First-principles data

SrAu2Sn2 (P21/m); r2SCAN; formation energy -0.59 eV per atom